RPBE//rev-vdW-DF2 gives cyclo[C(CCH<sub>2</sub>)CHCH(O)CHCHCH]* + O* → cyclo[C(CCH)CHCH(O)CHCHCH]* + OH* on Mo(111) an E<sub>a</sub> relative to separately adsorbed reactants of 0.95 eV.

ωB97M-V with measured sublimation enthalpies and rev-vdW-DF2's formation energy of the solid gives the reaction Ir(EtCp)(cod)(g) + AlCl3(g) + 6 H2(g) → IrAl(s) + 15/2 C2H4(g) + 3 HCl(g) (cod: 1,5-cyclooctadiene) (remark: this method missed its lab check) an enthalpy of reaction at 298 K of 3.74 eV.

LAK on r2SCAN geometries predicts that a metal with a share of the trapped electrons at interstitial H (charge -1; with two electrons trapped on metals) in amorphous oxide of In and Ga in the atomic ratio 1:1 (remark: such values missed their lab check; a learned potential made the glass; some sites may ionize in a larger cell; most sites include a lasting rearrangement of the glass; most sites are probably less stable than at charge +1) has a ⁷¹Ga nuclear quadrupole coupling constant C_Q (mean absolute value, 6 sites with Ga in that position) of 20.1 MHz, a minimum absolute ⁷¹Ga quadrupolar coupling constant C_Q among 6 sites where that atom is Ga of 11.2 MHz, a maximum absolute ⁷¹Ga quadrupolar coupling constant C_Q among 6 sites where that atom is Ga of 31.1 MHz and a site-to-site variation (1σ) in the magnitude of the ⁷¹Ga nuclear quadrupole coupling constant C_Q among 6 gallium sites of 7.6 MHz.

r2SCAN+rVV10 predicts that the reaction [C4H9O3P]H* + RuO4 → [C4H9O3P]RuO3(OH)* at a full inhibitor layer of butylphosphonic acid (bound by BuPO3H2 → PC4H10O3* + ½ H2; 5.4 per nm²), less one molecule per cell, on bare Cu(111) (1.48 nm² cell) (remark: not checked against measurements; its electronic state is in doubt; the reference layer relaxed to a lower form; the top may be a constrained point on the way into the layer) has a transition-state energy relative to the separated reactants of -0.40 eV.

PBEsol (partly with r2SCAN force constants) + T-matrix and Boltzmann transport predicts that C on B's site in BN (F-43m) (neutral, 1 unpaired electron, 1e20 defects/cm³, 300 K, relaxation-time approximation) (remark: the same calculation in r2SCAN missed its lab check; leaves out scattering by the defect's spin or reorientation) has a phonon frequency f_50 at 50% of the accumulated κ<sub>ph</sub> of 8.6 THz and a Λ<sub>ph</sub> at 50% cumulative κ<sub>ph</sub> of 360 nm.

ωB97M-V/SMD//B3LYP-D4 predicts that the breaking of the Si-N bond by HF<sub>2</sub>⁻(aq) in SiN_x modeled as the cluster Si(NHSiH<sub>3</sub>)<sub>2</sub>F-NHSiH<sub>3</sub> (3 further explicit waters, etchant at 1 mol/L, associative path) (remark: this method missed its lab check) has an electronic energy of the product complex relative to the isolated reactants of -121.2 kJ mol⁻¹.

RPBE//rev-vdW-DF2 gives the dissociation of adsorbed C<sub>2</sub>H<sub>4</sub> into adsorbed CH<sub>2</sub>CH and H on the Al/Rh-terminated RhAl(110) surface (remark: not checked against measurements) a ΔE<sub>rxn</sub> (species adsorbed separately) of 0.41 eV.

BEEF-vdW on rescaled rev-vdW-DF2 geometries predicts that a substitutional Pd impurity at a lattice site 4.2 Å beneath the (0001) surface of Ru (remark: the same calculation in rev-vdW-DF2 missed its lab check on pure metals) has a substitution energy of Pd for Ru relative to bulk Pd and bulk Ru of 0.51 eV.

ωB97M-V//PBE0-D3(BJ) gives the gas-phase reaction W(NtBu)2(OiPr)2 → W(NtBu)2H(OiPr) + Me2CO (remark: not checked against measurements) an enthalpy of activation at 298 K (one step) of 153.0 kJ mol⁻¹, a Gibbs activation energy of the one-step reaction at 298 K and 1 bar of 153 kJ mol⁻¹, a Gibbs activation energy of the one-step reaction at 500 K and 1 bar of 153 kJ mol⁻¹ and a Gibbs activation energy of the one-step reaction at 700 K and 1 bar of 152 kJ mol⁻¹.

ωB97M-V//PBE0-D3(BJ) gives the gas-phase reaction AlH2Br → AlH + HBr (remark: not checked against measurements) a ΔH<sub>rxn</sub> at 298 K of 269.1 kJ mol⁻¹, a ΔG<sub>r</sub> at 298 K and 1 bar of 233 kJ mol⁻¹, a ΔG<sub>r</sub> at 500 K and 1 bar of 208 kJ mol⁻¹ and a ΔG<sub>r</sub> at 700 K and 1 bar of 184 kJ mol⁻¹.

r2SCAN-D4//ωB97X-D3(BJ) gives the gas-phase dissociative ionization e⁻ + GeO → Ge⁺ + O + 2 e⁻ (remark: not checked against measurements) a 0 K thermochemical threshold energy of 14.71 eV.

hybrid DFT (HSE06) gives N at the As position (NAs) in GaAs (gallium arsenide) (in its lowest form at each charge) a defect relaxation volume for q = 0 of -30.4 Å3, a dE_f/dε for biaxial strain in the (001) plane, tension positive, q = 0 of 157 meV/% and a strain derivative of the defect formation energy under uniaxial tension along [110], charge state 0 of 77 meV/%.

ωB97M-V//ωB97X-D3(BJ) gives the gas-phase dissociative ionization e⁻ + GaH2(AsH3) → GaH(AsH3) + H⁺ + 2 e⁻ (remark: not checked against measurements) a 0 K thermochemical threshold energy of 15.21 eV.

ωB97M-V//ωB97X-D3(BJ) predicts that the gas-phase ion-pair formation e⁻ + RuCpMe(CO)2 → RuMe(CO)2⁺ + Cp⁻ + e⁻ (remark: not checked against measurements) has a 0 K thermochemical threshold energy of 9.54 eV.

ωB97X-D3(BJ) gives gaseous IrMe⁺ (quartet, cation of: methyliridium) a Hirshfeld charge q(Ir) of 0.82 e, a Hirshfeld charge on the CH₃ ligand of 0.18 e, an Ir Hirshfeld spin population of 2.84 and a Hirshfeld spin on the Me ligand of 0.16.

ωB97M-V/C-PCM//B3LYP-D4 predicts that HCl-mediated Ge–O bond scission in the GeO<sub>2</sub> model cluster GeCl<sub>3</sub>-OGeH<sub>3</sub> in water (3 further explicit waters, etchant at 1 mol/L, its parts already together, associative path) (remark: this method missed its lab check) has a largest free energy barrier at 25 °C measured from the reactants or any preceding minimum of 47.0 kJ mol⁻¹ and a lg(k/s⁻¹) per bond from Eyring theory at 25 °C and c(preassociated etchant) = 1 mol/L of 4.6.

PBE0-D3(BJ) on r2SCAN+rVV10 geometries gives the reaction Si-Si + HF → Si-F + H-Si of one molecule with one Si-Si bond in silicon-rich hydrogenated amorphous silicon nitride (SiN:H) with 13% H (modelled as Si52N56H16) (at one 2.41 Å bond picked as typical, with the attacked Si bonded to 1 H, 2 N and 1 Si, and the leaving Si to 3 N and 1 Si at angles of 107°, 110° and 111° to the bond) (remark: not checked against measurements; the glass is a bond-switching model) an energy of the unreacted molecule adjacent to the bond vs. the isolated molecule and guest-free glass of 0.00 eV.

r2SCAN+rVV10 predicts that a slab model of the monoclinic HfO<sub>2</sub> (001) surface (P21/c, free-standing, 6 cation layers) (with 2 H2O taken up on each face per 26 Å² cell) (remark: not checked against measurements) has a mean interplanar spacing of cation planes 1 and 2 over both film surfaces, indexed from each surface inwards of 2.615 angstrom, a mean interplanar spacing of cation planes 2 and 3 over both film surfaces, indexed from each surface inwards of 2.591 angstrom and a mean interplanar spacing of cation planes 3 and 4 over both film surfaces, indexed from each surface inwards of 2.594 angstrom.

r2SCAN-D4/SMD//B3LYP-D4 with no outer waters gives the aqueous conversion of [Cu(C3H6NO2)(H2O)] (T-shaped, singlet, ligand bound by 1 amine N and 1 carboxyl O) to [Cu(C3H6NO2)(H2O)3] (tetrahedral, singlet, ligand bound by 1 amine N) (balanced by liquid water; ligand, in any protonation state: β-alaninate) (remark: not checked against measurements) a change in standard Gibbs free energy at 25 °C of 15.2 kJ mol⁻¹.

scalar-relativistic MP2 gives a free pair of neutral molybdenum and lead atoms (lowest electronic state found, relative to the separate atoms) (remark: not checked against measurements) a pair potential V(r) at r = 0.5 Å of 3936.3 eV, a pair potential V(r) at r = 0.6 Å of 2177.4 eV, a pair potential V(r) at r = 0.7 Å of 1272.4 eV, a pair potential V(r) at r = 0.8 Å of 756.9 eV, a pair potential V(r) at r = 0.9 Å of 462.4 eV and a pair potential V(r) at r = 1 Å of 292.2 eV.

rev-vdW-DF2 predicts that an adlayer of acac on Al-terminated θ-CuAl2(001) (1.46 nm² cell, acac: acetylacetonate) (remark: not checked against measurements; the surface itself rearranges) has an average formation energy per adsorbate at a coverage of 1.4 nm⁻², relative to gas-phase CH<sub>4</sub>, H<sub>2</sub>O and H<sub>2</sub> of 2.46 eV, an average formation energy per adsorbate at a coverage of 2.7 nm⁻², relative to gas-phase CH<sub>4</sub>, H<sub>2</sub>O and H<sub>2</sub> of 2.46 eV, an average formation energy per adsorbate at a coverage of 3.4 nm⁻², relative to gas-phase CH<sub>4</sub>, H<sub>2</sub>O and H<sub>2</sub> of 2.91 eV and an average formation energy per adsorbate at a coverage of 4.1 nm⁻², relative to gas-phase CH<sub>4</sub>, H<sub>2</sub>O and H<sub>2</sub> of 3.40 eV.

harmonic transition-state theory on RPBE//rev-vdW-DF2 gives the dissociation of adsorbed CH<sub>3</sub>CHCH into adsorbed CH<sub>3</sub>CCH and H on the Co/Si-terminated CoSi(100) surface (remark: a much lower path may exist) a log10 k<sub>f</sub>(200 °C) in s⁻¹ of -2.9, a log10 k<sub>f</sub>(300 °C) in s⁻¹ of -0.1, a log10 k<sub>f</sub>(400 °C) in s⁻¹ of 1.9 and a log10 of the reverse rate coefficient in s⁻¹ per surface site at 300 °C, for unit coverages of the reacting species of 6.3.

DFT (r2SCAN) gives orthorhombic PtSi (Pnma) (r2SCAN structure, axes b < a < c) (remark: the lattice has imaginary phonons at 295 K in one or more functionals) a product of bulk resistivity and electron mean free path for current along a, with constant mean free path of 15.3 ×10⁻¹⁶ Ω m², a product of bulk resistivity and electron mean free path for current along b, with constant mean free path of 17.1 ×10⁻¹⁶ Ω m², a (ρ₀λ)_c, constant mean free path of 18.8 ×10⁻¹⁶ Ω m² and a ρ×λ figure of merit (constant mean free path, from the isotropic average of the conductivity tensor) of 16.9 ×10⁻¹⁶ Ω m².

B2GP-PLYP-D3(BJ)//ωB97X-D3(BJ) gives the gas-phase dissociation Co(CO)(NO)(NCMe) → Co(NO)(NCMe) + CO (NCMe: acetonitrile) (remark: not checked against measurements) a BDE(0 K) of 1.76 eV.